Simulation summary

We ran r²SCAN with HSE06 band edges on Dy_Zr in Zr3O3N2 (space group Cmcm) (on the 4c site with fractional coordinates (0, 0.19, 0.25)) (remark: further charges may be stable; 4f levels left out) and found that its (0/-) defect level above the top of the valence band is 0.45 eV and its (0/-) defect level below the bottom of the conduction band is 3.63 eV.

We ran r²SCAN+rVV10 with HSE06 band edges on F_Se in YPSe3S (space group P-1) (Wyckoff 2i, at 0.08 0.04 0.73 in direct coordinates) and found that its (+/0) defect level above the top of the valence band is 0.82 eV, its (+/0) defect level below the bottom of the conduction band is 1.33 eV, its (0/-) defect level above the top of the valence band is 1.20 eV and its (0/-) defect level below the bottom of the conduction band is 0.95 eV.

When the Si_Ga–N_O pair in indium gallium zinc oxide (space group P2/m) (ordered alloy phase) is calculated with r²SCAN, the (3+/2+) defect level above the top of the valence band is -0.32 eV, the (2+/+) defect level above the top of the valence band is -0.52 eV and the (+/0) defect level above the top of the valence band is 0.67 eV.

We ran r²SCAN with HSE06 band edges on V_F in yttrium oxide fluoride (space group P21/c) (remark: further charges may be stable) and found that its (+/0) defect level above the top of the valence band is 4.30 eV, its (+/0) defect level below the bottom of the conduction band is 2.36 eV, its (0/-) defect level above the top of the valence band is 5.40 eV and its (0/-) defect level below the bottom of the conduction band is 1.26 eV.

When H_i in CuLa3SiSe7 (space group P63) is calculated with r²SCAN+rVV10 with HSE06 band edges (remark: further charges may be stable), the (+/-) defect level above the top of the valence band is 1.02 eV and the (+/-) defect level below the bottom of the conduction band is 1.26 eV.

When V_Li in Li2Mg2S3O12 (space group Pbcn) is calculated with r²SCAN with HSE06 band edges (remark: further charges may be stable), the (0/-) defect level above the top of the valence band is 2.05 eV and the (0/-) defect level below the bottom of the conduction band is 5.72 eV.

When F on S's site in Mg2SnS4 (space group Pnma) (site 8d at 0.17 0.5 0.24) is calculated with HSE06 (remark: further charges may be stable), the (+/-) defect level above the top of the valence band is 1.93 eV and the (+/-) defect level below the bottom of the conduction band is 1.31 eV.

When C on B's site next to Mg on B's site in BN (space group F-43m) is calculated with r²SCAN, the (+/0) defect level above the top of the valence band is -0.10 eV and the (0/2-) defect level above the top of the valence band is 4.89 eV.

When Lu on Ga's site in Lu5GaS9 (space group P-1) is calculated with r²SCAN with HSE06 band edges, the (+/0) defect level above the top of the valence band is 0.87 eV and the (+/0) defect level below the bottom of the conduction band is 1.89 eV.

We ran r²SCAN with HSE06 band edges on Be_Ge in chalcopyrite BeGeP2 (remark: further charges may be stable) and found that its (-/2-) defect level above the top of the valence band is 0.26 eV and its (-/2-) defect level below the bottom of the conduction band is 1.36 eV.

When V_Mo in MoWTe2Se2 (space group P-6m2) is calculated with HSE06, the (0/-) defect level above the top of the valence band is 0.86 eV and the (0/-) defect level below the bottom of the conduction band is 0.20 eV.

When Ni_At in GeAt4O12 (space group P-1) (Wyckoff 2i, at 0.01 0.72 0.33 in direct coordinates) is calculated with HSE06, the (+/0) defect level above the top of the valence band is 0.68 eV, the (+/0) defect level below the bottom of the conduction band is 2.62 eV, the (0/3-) defect level above the top of the valence band is 1.56 eV, the (0/3-) defect level below the bottom of the conduction band is 1.74 eV, the (3-/4-) defect level above the top of the valence band is 2.89 eV and the (3-/4-) defect level below the bottom of the conduction band is 0.42 eV.